With transition-state theory on RPBE with r²SCAN+rVV10's prefactor, we obtain for a single Al adatom at an A step (with a square microfacet) of Cu(111) (remark: the same calculation in r2SCAN+rVV10 missed its lab check on barriers; the prefactor is assumed, and may be tenfold off) an interlayer mass-transport rate per path, exchange mechanism, downward, at 25 °C of 7.3e+10 s⁻¹. With transition-state theory on RPBE with PBEsol's prefactor, we obtain for an Ru monomer at an A step, the kind with square microfacets, on Ru(0001) (remark: the same calculation in r2SCAN+rVV10 missed its lab check on barriers; the prefactor is assumed, and may be tenfold off) an interlayer mass-transport rate per path, exchange mechanism, downward, at 25 °C of 1200 s⁻¹, an interlayer mass-transport rate per path, exchange mechanism, downward, at 100 °C of 96000 s⁻¹, an interlayer mass-transport rate per path, exchange mechanism, downward, at 250 °C of 1.4e+07 s⁻¹ and an interlayer mass-transport rate per path, exchange mechanism, downward, at 400 °C of 2.2e+08 s⁻¹. With transition-state theory on r²SCAN+rVV10, we obtain for a single Ir adatom at a B-type step on Ir(111) with Ge in every other edge site (remark: this method missed its lab check on barriers; the adatom is metastable, as it's lower once it enters or rearranges the surface; the program warned about an electronic state; the added element's arrangement is assumed; the prefactor is assumed, and may be tenfold off; only a scale, as the barrier is under 3 kT) an interlayer mass-transport rate per path, exchange mechanism, downward, at 250 °C of 1.9e+11 s⁻¹ and an interlayer mass-transport rate per path, exchange mechanism, downward, at 400 °C of 3.3e+11 s⁻¹. Calculations on a single Rh adatom at a B-type step on Rh(111) with Sn in every other edge site with transition-state theory on RPBE with PBEsol's prefactor (remark: the same calculation in r2SCAN+rVV10 missed its lab check on barriers; the adatom is metastable, as it's lower once it enters or rearranges the surface; the added element's arrangement is assumed; the prefactor is assumed, and may be tenfold off; only a scale, as the barrier is under 3 kT) yield an interlayer mass-transport rate per path, exchange mechanism, downward, at 100 °C of 1.2e+11 s⁻¹, an interlayer mass-transport rate per path, exchange mechanism, downward, at 250 °C of 2.8e+11 s⁻¹ and an interlayer mass-transport rate per path, exchange mechanism, downward, at 400 °C of 4.4e+11 s⁻¹.